crystal, system, method, closest nonbonded H···H contact between adsorbate and surface [Å], largest Δd(Br-H) on adsorption [Å]
HBr adsorbed on H-terminated diamond(111) (one H per surface C), "undissociated, 1.14 molecules/nm²", r2SCAN+rVV10, 1.93, 0.006